Simulation summary

According to r²SCAN, BiCmRu2O7 (space group Imma) has an energy of formation of -1.75 eV/atom.

According to r²SCAN, Al2NaO6P (space group C2/c, monoclinic) has a nearest neighbours (P–O) of 1.53 Å, a nearest neighbours (Al–O) of 1.77 Å and a nearest neighbours (Na–O) of 2.36 Å.